| formula | symmetry | case | method | remark | result |
|---|---|---|---|---|---|
| forward step Al(CH$_{3}$CH(CH$_{2}$)CH$_{3}$)* → Al* + CH$_{3}$CH(CH$_{2}$)CH$_{3}$* on the mixed Al/Co-terminated CoAl(110) surface | - | - | harmonic transition-state theory on rev-vdW-DF2 | this method missed its lab check on barriers | 200 °C forward rate constant, log10(k/s⁻¹) -1.4; 300 °C forward rate constant, log10(k/s⁻¹) 1.0; 400 °C forward rate constant, log10(k/s⁻¹) 2.6; common logarithm of the rate constant of the back reaction in s⁻¹ per site, at 300 °C and unit coverages 5.6 |
| RhI$_{3}$(ads) → RhI$_{2}$(ads) + I(ads) on RhAl(110) with mixed Al/Rh termination | - | - | rev-vdW-DF2 | this method puts whole depositions too far uphill | energy of reaction with all species adsorbed separately -0.23 eV |
| the gas-phase dissociative electron attachment e⁻ + AuCl(C2H4) → Au(C2H4)⁻ (as loosely held pieces) + Cl | - | - | r2SCAN-D4//ωB97X-D3(BJ) | not checked against measurements | thermodynamic threshold energy at 0 K 2.91 eV |
| surface reaction CH$_{3}$C(O)CHC(CH$_{2}$)O(a) → CH$_{3}$C(CH)O(a) + CH$_{2}$CO(a) on Si-terminated MnP-structured RhSi(011) (axes b < a < c) | - | - | optB88-vdW//rev-vdW-DF2 | the same calculation in rev-vdW-DF2 missed its lab check | E$_{TS}$ − E$_{IS}$, with the adsorbed reactant as initial state 1.35 eV |
| SiCl$_{3}$OCH(CH$_{3}$)$_{2}$* dissociation to SiCl$_{2}$OCH(CH$_{3}$)$_{2}$* and Cl* on C54-phase TiSi$_{2}$(131) with mixed Si/Ti termination (indexed with a < b < c) | - | - | rev-vdW-DF2 | this method missed its lab check | E$_{TS}$ − E$_{IS}$, with the adsorbed reactant as initial state 0.11 eV; transition-state energy referenced to the vapor-phase reactant -1.08 eV |
| gas-phase reaction RuOF2 → RuOF + F | - | - | r2SCAN-D4//PBE0-D3(BJ) | not checked against measurements; a ground state's spin is unsure | ΔH$_{r}$(T = 298 K) 445.0 kJ/mol |
| pair of neutral As and Ba atoms in vacuum | - | lowest state found, referenced to the free atoms | scalar-relativistic CCSD(T) | not checked against measurements; less sure, as one determinant describes the pair poorly | interatomic potential at 1.6 Å 21.71 eV |
| elementary step Al(CH$_{3}$CH(CH$_{2}$)CH$_{3}$)Br$_{2}$* → CH$_{3}$CH(CH$_{2}$)CH$_{3}$* + AlBr$_{2}$* on Al$_{3}$Ti(110) with Al termination | - | - | harmonic transition-state theory on optB88-vdW//rev-vdW-DF2 | the same calculation in rev-vdW-DF2 missed its lab check on barriers | 200 °C forward rate constant, log10(k/s⁻¹) 7.4; 300 °C forward rate constant, log10(k/s⁻¹) 8.2; 400 °C forward rate constant, log10(k/s⁻¹) 8.8; common logarithm of the rate constant of the back reaction in s⁻¹ per site, at 300 °C and unit coverages 10.3; log10 of the fraction of gas-phase collisions with the surface that lead to reaction at 300 °C 0.0 |
| aqueous conversion of [Fe(C2H7O7P2)(H2O)4]²⁺ (octahedral, sextet, ligand bound by 2 phosphoryl O, protonated at alcohol O and phosphoryl O ×3) to [Fe(C2H7O7P2)(H2O)5]²⁺ (octahedral, sextet, ligand bound by 1 phosphoryl O, protonated at alcohol O and phosphoryl O ×3) | - | balanced by liquid water; ligand, in any protonation state: 1-hydroxyethane-1,1-diphosphonate | ωB97M-V/SMD//B3LYP-D4 with 12 explicit outer waters and a learned potential's vibrations | not checked against measurements; unsure by about 10 kJ/mol | standard Gibbs free energy change at 25 °C 34.0 kJ/mol |
| shorted Hf$_{0.5}$Zr$_{0.5}$O$_{2}$-based FeCAP (Pca21 phase, (001) orientation) with CoSi$_{2}$(001) electrodes terminated by silicon | - | 6 cation layers thick, ordered alloy, fluorite-type CoSi$_{2}$ strained to match the film, abrupt interfaces, single domain, polarization referenced to cubic fluorite | RPBE on r2SCAN+rVV10 geometries | not checked against measurements; the electrode is strained by up to 5.1%; the film is so thin that its interfaces distort its middle | out-of-plane E-field in the film (negative if depolarizing) -0.5 MV/cm |
| the aqueous cleavage of the In-P bond of In(OH)2(H2O)-PH2 (a cluster model of InP) by HF | - | 3 further explicit waters, etchant at 1 mol/L, a path on which the metal first binds the new group | r2SCAN-D4/SMD//B3LYP-D4 | this method missed its lab check; includes the metal's uptake of water; the metal may hold too few waters | ΔG$_{RC}$ relative to isolated reactants (T = 25 °C) -30.2 kJ/mol; ΔG(TS1) vs. separated reactants (H transfer, 25 °C) 34.6 kJ/mol; Gibbs energy of the first intermediate relative to the separated reactants (with the bond whole and no new group other than water on the metal, 25 °C) 0.6 kJ/mol; Gibbs free energy change at 25 °C from the separated reactants to the second intermediate, with the bond intact and a new non-water ligand on the metal center -10.2 kJ/mol; relative Gibbs energy of TS3 (In-P scission, 25 °C, separated reactants = 0) 3.8 kJ/mol; free energy of the product complex with respect to the isolated reactants at 25 °C -1.2 kJ/mol |
| pair of neutral C and F atoms in vacuum | - | lowest state found, referenced to the free atoms | scalar-relativistic LDA | not checked against measurements | interatomic potential at 0.05 Å 11170.9 eV; interatomic potential at 0.07 Å 7150.1 eV; interatomic potential at 0.1 Å 4283.0 eV; interatomic potential at 0.125 Å 3013.4 eV; interatomic potential at 0.15 Å 2210.4 eV; interatomic potential at 0.2 Å 1298.5 eV |
| β-Si$_{3}$N$_{4}$(0001) slab capped with 6.0 NH$_{2}$/nm² and 6.0 NH/nm² | - | etch step (*N)2ZrF2 + H2O(g) → (*N)ZrF2(OH) + *NH (H2O breaking the Zr-N back bond; once the site has reacted with 1 HF; Zr in place of the reacting Si atom; the site also has a dative bond to *NH; the site also has a dative bond to *NH2), simulation cell of 1.50 nm² | transition-state theory on r2SCAN+rVV10 | this method missed its lab check on barriers | log₁₀ of the barrier-crossing rate (s⁻¹ per free site) from the gas phase at 250 °C and 1 Torr -4.4; log₁₀ of the barrier-crossing rate (s⁻¹ per free site) from the gas phase at 600 °C and 1 Torr -1.9; log10 of the rate constant in s⁻¹ for reaction from the adsorbed state at 25 °C -8.9; log10 of the rate constant in s⁻¹ for reaction from the adsorbed state at 250 °C -0.1; log10 of the rate constant in s⁻¹ for reaction from the adsorbed state at 600 °C 4.5 |
| α-quartz SiO2 | P3221 | P on Si's site next to P on Si's site, charge +1, spin 1/2, about C1 symmetry, nucleus: P with 4 O at 1.56 to 1.93 Å, part of the defect and with the most spin | HSE06 hybrid DFT | this charge is never the stable one | net unpaired spin inside the atomic Voronoi polyhedron 0.537 electrons; atomic s spin population ρ$_{s}$ (PAW sphere) 0.165 electrons; PAW-sphere p spin population of the atom 0.205 electrons; integrated d spin density inside the atomic PAW sphere 0.025 electrons |
| amorphous In2O3 | - | In atom (neighbours O at 2.09, 2.13, 2.21, 2.22 and 2.40 Å; H at 2.00 Å; nearest metal In at 3.35 Å; 2.0 Å from the defect) at interstitial H (charge -1; as H on metal; nearest metals In at 2.0 Å, In at 2.0 Å, In at 2.6 Å, In at 2.8 Å and In at 3.4 Å) | r2SCAN meta-GGA | such values missed their lab check, which had only other elements; a learned potential made the glass; usually not the lowest form at this charge | ¹¹⁵In NMR quadrupolar coupling parameter C_Q 241 MHz; electric field gradient asymmetry parameter 0.43 |
| wurtzite ZnO | - | diffusion of interstitial N, path: the lowest for long-range travel, charge +1 | HSE06 hybrid DFT | a rival form or path lies close; the supercell may bias an open shell's anisotropy; not checked against measurements | dE_m/dε for in-plane biaxial strain, (001) plane (ε > 0 in tension) 56 meV/%; (∂E$_{m}$/∂ε)_min over orientations, uniaxial stress along [100], tension positive 1 meV/%; highest change in migration barrier per unit tensile strain over all orientations, uniaxial stress along [100] 45 meV/% |